DFT results

Formula & Space group & Functional & Result \\
\hline
rhombohedral Cd4MgSTe4 & No. 160 & r2SCAN & theoretical density 5.136 g/cc; mean nearest-neighbour distance 2.738 Å; cell parameter a 4.529 Å; cell parameter along the c axis 55.49 Å; average nearest-neighbor distance at the 4-coordinate Mg site 2.783 Å \\
monoclinic VZr2Se2S4 & No. 12 & r2SCAN+D3(BJ) & theoretical density 4.342 g/cc; mean nearest-neighbour distance 2.472 Å; cell parameter a 6.274 Å; lattice constant b 10.74 Å; cell parameter along the c axis 5.895 Å; β (conventional cell) 90.17 deg \\